DFT results

crystal & space group & system & theory & remark & result & lab value \\
\hline
Ca$_{7}$Ta$_{16}$TeO$_{48}$ & Cm & - & r²SCAN & - & modulus of rigidity (G) 82 GPa; elastic modulus 209 GPa & - \\
KAcS$_{2}$ & R$\bar{3}$m & - & r²SCAN & - & net magnetic moment μ 0.0 Bohr magnetons per atom & - \\
2H-gallium(II) sulfide & - & - & rev-vdW-DF2 & - & mass density 3.85 g/cm^3; ΔE vs. competing phases -91 meV atom⁻¹ & density 3.75 g/cm³ (hexagonal) \\
MgRuS2 & P-3m1 & - & r²SCAN & - & cell volume per atom 16 Å³ per atom & - \\
CsKNa$_{2}$Li$_{12}$Si$_{4}$O$_{16}$ & I4/m & (0 0 1) face & r²SCAN & - & VBM depth below vacuum 4.9 eV & - \\
Cu$_{2}$NiFeS$_{4}$ & P$\bar{4}$2m & neutral vacancy on the copper sublattice ($\mathrm{V_{Cu}}$), Cu-rich & r²SCAN & - & formation enthalpy 1.4 eV & - \\
Ho3Er3Ta4B20 & Cmmm & (401) surface & r2SCAN+rVV10 & - & surface energy γ 3.0 J/m^2 & - \\
TlCuF$_{3}$ & I4/mcm & - & HSE06 & - & calculated band-gap energy 3.7 eV & - \\
Ag$_{2}$Te$_{2}$Se & R$\bar{3}$m & (1 0 0) face & r2SCAN+rVV10 & - & surface energy γ 0.4 J/m^2 & - \\
Cu$_{3}$TaTeS$_{3}$ & R3m & - & HSE06 & - & net magnetic moment μ 0.0 Bohr magnetons per atom & - \\
C2AS & P2$_{1}$2$_{1}$2$_{1}$ & - & r²SCAN & - & mass density 3.06 g/cm^3; ΔE vs. competing phases 2 meV atom⁻¹; atomisation energy per atom 6.31 eV per atom & Ca2Al2SiO7 (gehlenite, P-421m): density 3.04 g/cm³ (from specific gravity) \\
Sc$_{2}$AlC MAX phase & - & (0001) face & PBEsol & - & surface energy γ 1.3 J/m^2 & - \\
Sc$_{4}$Ti$_{15}$WN$_{20}$ & P4/m & - & r²SCAN & - & E$_{form}$ -1.9 eV per atom & - \\
PdCu$_{2}$Zn$_{5}$ & I4/mmm & - & r²SCAN & - & net magnetic moment μ 0.0 Bohr magnetons per atom & - \\
Pd5AuSn2 & Immm & - & r²SCAN & - & bulk modulus 155 GPa & - \\
AsTe$_{2}$ & C2 & - & r2SCAN+rVV10 & - & mass density 5.73 g/cm^3; ΔE vs. competing phases 45 meV atom⁻¹; atomisation energy per atom 2.65 eV per atom & - \\
Ni$_{3}$IrO$_{6}$ & R3 & - & r²SCAN & - & modulus of rigidity (G) 86 GPa; elastic modulus 225 GPa & - \\
BaPa$_{2}$O$_{6}$ & Pnma & - & r²SCAN & without LO-TO splitting & ω$_{max}$(Γ) 758 cm^-1 & - \\
In$_{9}$Sn$_{7}$PTe$_{15}$ & R$\bar{3}$m & - & r2SCAN+rVV10 & - & modulus of rigidity (G) 17 GPa; elastic modulus 46 GPa & - \\
Y$_{2}$AlGeSi & Imm2 & - & r²SCAN & - & mass density 4.86 g/cm^3; ΔE vs. competing phases 6 meV atom⁻¹; atomisation energy per atom 4.87 eV per atom; density of states at the Fermi level 0.50 per eV per atom & - \\
barium pyroborate & Pbcn & - & r²SCAN & - & net magnetic moment μ 0.0 Bohr magnetons per atom & - \\
Li$_{4}$Ca$_{3}$Si$_{2}$N$_{6}$ & C2/c & - & r²SCAN & - & electronic contribution to the dielectric constant from r2SCAN 4.64 & - \\
Ca$_{7}$Mg$_{2}$Sb$_{2}$Te$_{6}$ & R$\bar{3}$m & (11$\bar{2}$0) face & r2SCAN+rVV10 & - & surface energy γ 0.6 J/m^2 & - \\
Ca$_{4}$Ga$_{6}$O$_{12}$(O$_{2}$) & Fmm2 & - & HSE06 & - & E$_{form}$ -2.3 eV per atom & - \\